{"formula": "H adatom on the Rh(211) surface with an initial CO areal density of 5.6 nm⁻²", "case": "surface cell area 1.07 nm²", "xc": "r2SCAN+rVV10//rev-vdW-DF2", "remark": "the same calculation in rev-vdW-DF2 missed its lab check on clean surfaces; the slab's lower magnetic state isn't used", "formation energy (against H2(g)) [eV]": -0.57, "change in adsorption energy from the clean surface (positive if weaker) [eV]": 0.11}
{"formula": "the reaction Si3H8* → SiH3SiH2SiH2* + H* on Ni-terminated δ-Ni2Si(100) (axes b < a < c) precovered with 2.9 PF3 per nm²", "case": "1.05 nm² cell", "xc": "harmonic transition-state theory on RPBE//rev-vdW-DF2", "remark": "the layer rearranges into a higher form than its reference, and a lower one may exist", "log10 of the reaction probability per collision from the gas (300 °C, if the layer doesn't block it)": 0.0}
{"formula": "amorphous InGaZnO4 (cooled at 3 K/ps)", "case": "O atom (bonded to 2 In, 1 Ga and 1 Zn at 1.97 to 2.12 Å), defect-free, quenched sample 6", "xc": "DFT (r2SCAN)", "remark": "such values missed their lab check; a learned potential made the glass", "quadrupole coupling C_Q of ¹⁷O [MHz]": -1.86, "field-gradient asymmetry η": 0.40}
{"formula": "ordered Hf0.5Zr0.5O2", "sg": "Pc, monoclinic", "case": "Al-Al pair (Al_Hf–Al_Hf), polar orthorhombic phase, Hf and Zr in alternate (001) planes, charge -1, spin 1/2, about C1 symmetry, nucleus: Al with 6 O at 1.86 to 2.03 Å, part of the defect, 1.86 Å from the atom with the most spin", "xc": "hybrid DFT (HSE06)", "remark": "this charge is never the stable one; the isotropic part lacks core polarization", "isotropic ²⁷Al hyperfine coupling a [MHz]": -30.8, "axial ²⁷Al hyperfine coupling b (A∥ = a + 2b) [MHz]": 1.34}